First-principles data

(101) face of alpha-cristobalite SiO$_2$ carrying 4.9 hydroxyls per square nanometre as single silanols, C atom (in C9H24HfN3; bonded to 2 H, N and C; one of 3 alike) of the adsorbed product of the step O-H* + Hf(NEtMe)4 → O-Hf(NEtMe)3* + HNEtMe, adsorption density 0.61 nm⁻²; r2SCAN ΔSCF on r2SCAN+rVV10 geometries (remark: not checked against measurements; the product may have lower forms); core-level C 1s binding-energy shift (relative to C bonded to 2 H, N and C in gaseous Hf(NEtMe)4): -0.01 eV; initial-state part of the C 1s shift (relative to C bonded to 2 H, N and C in gaseous Hf(NEtMe)4): 0.49 eV; final-state (screening) part of the C 1s shift (relative to C bonded to 2 H, N and C in gaseous Hf(NEtMe)4): -0.50 eV